Computed values

non-crystalline Si3N4 with areal densities of 4.3 fluorine atoms/nm² and 4.3 NH groups/nm², etch step (*N)2(*NH)SiF + HF(g) + H2O(g) → (*N)2SiF2···*NH2 + H2O(g) (HF adding across the Si-N back bond (to *NH), with H2O as the proton's relay), at the Si that starts bonded to F at 1.59, N at 1.69, N at 1.80 and N at 1.84 Å, 1.16 nm² cell; HSE06-D3(BJ)//r2SCAN+rVV10 (remark: not checked against measurements; one patch of a glass that a learned potential made; one site of one small amorphous model; the surface is metastable, as it has a lower form); combined adsorption energy E_ads of both molecules in the pre-reaction complex (negative if favourable) -1.27 eV